First-principles data

r2SCAN+rVV10 gives one NO molecule in porous organosilicate glass (SiCOH) with two methyl groups to three Si (modelled as Si27C18O45H54) (at one cell's bottleneck, centred 2.6 Å from the nearest atom of the undisturbed glass, closest contact N to H 2.72 Å, at the transition state) (remark: the glass is a bond-switching model; the search can miss sites where the gas takes an electron or reacts; the top is approximate, as no saddle converged) a harmonic wavenumber ν̃ of the highest-frequency guest mode in a rigid glass matrix of 1990 cm^-1, a harmonic vibrational frequency of the guest's 2nd highest mode with the glass atoms frozen of 60 cm^-1 and an ω_harm of the guest (3rd highest mode, fixed host) of 50 cm^-1.
r2SCAN+rVV10 gives one triplet O2 molecule in Zr2Al2O7 glass (single-cell bottleneck, center-to-nearest-atom distance 1.18 Å in the pristine glass, closest approach 1.89 Å between O and Al, evaluated at the transition state) (remark: a learned potential made the glass; bonds of the glass change; the search can miss sites where the gas takes an electron or reacts; for the intact gas, which may also react with the glass; the gas is partly an ion, which semilocal DFT favours; some of the gas's spin passes to the glass; a lower path may be missing) a harmonic wavenumber ν̃ of the highest-frequency guest mode in a rigid glass matrix of 1230 cm^-1, a harmonic vibrational frequency of the guest's 2nd highest mode with the glass atoms frozen of 500 cm^-1, an ω_harm of the guest (3rd highest mode, fixed host) of 410 cm^-1, a 4th highest guest harmonic frequency in the frozen-host approximation of 340 cm^-1 and a 5th highest guest harmonic frequency in the frozen-host approximation of 300 cm^-1.
r2SCAN+rVV10 predicts that one HCl molecule in regular-density glassy SiO2 (structure created by bond switching) (guest stationary in the most stable position of one cell, its centre 3.1 Å from the nearest atom of the empty glass, nearest guest–host pair H–O at 1.89 Å) (remark: the glass is a bond-switching model) has a harmonic wavenumber ν̃ of the highest-frequency guest mode in a rigid glass matrix of 2710 cm^-1, a harmonic vibrational frequency of the guest's 2nd highest mode with the glass atoms frozen of 480 cm^-1, an ω_harm of the guest (3rd highest mode, fixed host) of 330 cm^-1, a 4th highest guest harmonic frequency in the frozen-host approximation of 130 cm^-1, a 5th highest guest harmonic frequency in the frozen-host approximation of 100 cm^-1 and a 6th highest guest harmonic frequency in the frozen-host approximation of 60 cm^-1.
r2SCAN+rVV10 gives one Ne atom in Y2Si2O7 glass (at one cell's bottleneck, in a ring of 3 Y, 1 Si and 4 O atoms, centred 1.74 Å from the nearest atom of the undisturbed glass, closest contact Ne to O 2.27 Å, at the transition state) (remark: a learned potential made the glass; bonds of the glass change) a harmonic wavenumber ν̃ of the highest-frequency guest mode in a rigid glass matrix of 390 cm^-1 and a harmonic vibrational frequency of the guest's 2nd highest mode with the glass atoms frozen of 230 cm^-1.
r2SCAN+rVV10 gives one Ar atom in InGaZnO4 glass (guest stationary in the most stable position of one cell, its centre 2.09 Å from the nearest atom of the empty glass, nearest guest–host pair Ar–Zn at 2.49 Å) (remark: a learned potential made the glass; bonds of the glass change) a harmonic wavenumber ν̃ of the highest-frequency guest mode in a rigid glass matrix of 220 cm^-1, a harmonic vibrational frequency of the guest's 2nd highest mode with the glass atoms frozen of 180 cm^-1 and an ω_harm of the guest (3rd highest mode, fixed host) of 120 cm^-1.
r2SCAN+rVV10 predicts that one H2O molecule in MgAl2O4 glass (single-cell bottleneck, center-to-nearest-atom distance 1.09 Å in the pristine glass, closest approach 1.47 Å between H and O, evaluated at the transition state) (remark: a learned potential made the glass; bonds of the glass change; for the intact gas, which may also react with the glass; the gas reacts beyond the saddle) has a harmonic wavenumber ν̃ of the highest-frequency guest mode in a rigid glass matrix of 3230 cm^-1, a harmonic vibrational frequency of the guest's 2nd highest mode with the glass atoms frozen of 2880 cm^-1, an ω_harm of the guest (3rd highest mode, fixed host) of 1670 cm^-1, a 4th highest guest harmonic frequency in the frozen-host approximation of 1120 cm^-1, a 5th highest guest harmonic frequency in the frozen-host approximation of 970 cm^-1 and a 6th highest guest harmonic frequency in the frozen-host approximation of 650 cm^-1.
r2SCAN+rVV10 predicts that one Ar atom in SnO2 glass (guest stationary in the most stable position of one cell, its centre 2.3 Å from the nearest atom of the empty glass, nearest guest–host pair Ar–O at 2.60 Å) (remark: a learned potential made the glass) has a harmonic wavenumber ν̃ of the highest-frequency guest mode in a rigid glass matrix of 240 cm^-1, a harmonic vibrational frequency of the guest's 2nd highest mode with the glass atoms frozen of 160 cm^-1 and an ω_harm of the guest (3rd highest mode, fixed host) of 130 cm^-1.
r2SCAN+rVV10 predicts that one Ar atom in Ga2O3 glass (guest stationary in the most stable position of one cell, its centre 2.38 Å from the nearest atom of the empty glass, nearest guest–host pair Ar–O at 2.64 Å) (remark: a learned potential made the glass) has a harmonic wavenumber ν̃ of the highest-frequency guest mode in a rigid glass matrix of 190 cm^-1, a harmonic vibrational frequency of the guest's 2nd highest mode with the glass atoms frozen of 170 cm^-1 and an ω_harm of the guest (3rd highest mode, fixed host) of 160 cm^-1.
r2SCAN+rVV10 predicts that one NO molecule in amorphous TiSi2O6 (at one cell's lowest site, centred 2.79 Å from the nearest atom of the undisturbed glass, closest contact N to Ti 2.64 Å, at rest) (remark: a learned potential made the glass; the search can miss sites where the gas takes an electron or reacts) has a harmonic wavenumber ν̃ of the highest-frequency guest mode in a rigid glass matrix of 2000 cm^-1, a harmonic vibrational frequency of the guest's 2nd highest mode with the glass atoms frozen of 200 cm^-1, an ω_harm of the guest (3rd highest mode, fixed host) of 160 cm^-1, a 4th highest guest harmonic frequency in the frozen-host approximation of 110 cm^-1, a 5th highest guest harmonic frequency in the frozen-host approximation of 70 cm^-1 and a 6th highest guest harmonic frequency in the frozen-host approximation of 50 cm^-1.
r2SCAN+rVV10 gives one H2 molecule in Y2O3 glass (guest stationary in the most stable position of one cell, its centre 1.55 Å from the nearest atom of the empty glass, nearest guest–host pair H–O at 2.40 Å) (remark: a learned potential made the glass; bonds of the glass change; for the intact gas, which may also react with the glass) a harmonic wavenumber ν̃ of the highest-frequency guest mode in a rigid glass matrix of 4060 cm^-1, a harmonic vibrational frequency of the guest's 2nd highest mode with the glass atoms frozen of 890 cm^-1, an ω_harm of the guest (3rd highest mode, fixed host) of 630 cm^-1, a 4th highest guest harmonic frequency in the frozen-host approximation of 550 cm^-1, a 5th highest guest harmonic frequency in the frozen-host approximation of 480 cm^-1 and a 6th highest guest harmonic frequency in the frozen-host approximation of 360 cm^-1.
r2SCAN+rVV10 gives one CH4 molecule in amorphous GeSe2 (at one cell's lowest site, centred 3.61 Å from the nearest atom of the undisturbed glass, closest contact H to Se 3.09 Å, at rest) (remark: a learned potential made the glass) a 13th highest guest harmonic frequency in the frozen-host approximation of 100 cm^-1 and a 14th highest guest harmonic frequency in the frozen-host approximation of 80 cm^-1.
r2SCAN+rVV10 predicts that one triplet O2 molecule in Na2Si2O5 glass (at the transition state in the bottleneck of one cell, centered 0.59 Å from the nearest atom of the unperturbed glass, shortest contact O···O 2.21 Å) (remark: a learned potential made the glass; bonds of the glass change; the search can miss sites where the gas takes an electron or reacts; a lower path may be missing) has a harmonic wavenumber ν̃ of the highest-frequency guest mode in a rigid glass matrix of 1430 cm^-1, a harmonic vibrational frequency of the guest's 2nd highest mode with the glass atoms frozen of 310 cm^-1, an ω_harm of the guest (3rd highest mode, fixed host) of 240 cm^-1, a 4th highest guest harmonic frequency in the frozen-host approximation of 210 cm^-1 and a 5th highest guest harmonic frequency in the frozen-host approximation of 130 cm^-1.
r2SCAN+rVV10 gives one NH3 molecule in borosilicate glass with four B to 15 Si (modelled as Si30B8O72) (at one cell's lowest site, centred 2.13 Å from the nearest atom of the undisturbed glass, closest contact N to B 1.66 Å, at rest) (remark: the glass is a bond-switching model) a 7th highest guest harmonic frequency in the frozen-host approximation of 830 cm^-1, a 8th highest guest harmonic frequency in the frozen-host approximation of 820 cm^-1, a 9th highest guest harmonic frequency in the frozen-host approximation of 460 cm^-1, a 10th highest guest harmonic frequency in the frozen-host approximation of 270 cm^-1, a 11th highest guest harmonic frequency in the frozen-host approximation of 220 cm^-1 and a 12th highest guest harmonic frequency in the frozen-host approximation of 210 cm^-1.
r2SCAN+rVV10 gives one triplet O2 molecule in GeS2 glass (single-cell bottleneck, center-to-nearest-atom distance 2.42 Å in the pristine glass, closest approach 2.94 Å between O and S, evaluated at the transition state) (remark: a learned potential made the glass; the search can miss sites where the gas takes an electron or reacts; the top is approximate, as no saddle converged) a harmonic wavenumber ν̃ of the highest-frequency guest mode in a rigid glass matrix of 1600 cm^-1, a harmonic vibrational frequency of the guest's 2nd highest mode with the glass atoms frozen of 190 cm^-1, an ω_harm of the guest (3rd highest mode, fixed host) of 160 cm^-1, a 4th highest guest harmonic frequency in the frozen-host approximation of 100 cm^-1 and a 5th highest guest harmonic frequency in the frozen-host approximation of 70 cm^-1.
r2SCAN+rVV10 predicts that one H2 molecule in LaAlO3 glass (guest stationary in the most stable position of one cell, its centre 2.4 Å from the nearest atom of the empty glass, nearest guest–host pair H–O at 2.29 Å) (remark: a learned potential made the glass) has a harmonic wavenumber ν̃ of the highest-frequency guest mode in a rigid glass matrix of 4100 cm^-1, a harmonic vibrational frequency of the guest's 2nd highest mode with the glass atoms frozen of 1020 cm^-1, an ω_harm of the guest (3rd highest mode, fixed host) of 740 cm^-1, a 4th highest guest harmonic frequency in the frozen-host approximation of 480 cm^-1, a 5th highest guest harmonic frequency in the frozen-host approximation of 410 cm^-1 and a 6th highest guest harmonic frequency in the frozen-host approximation of 160 cm^-1.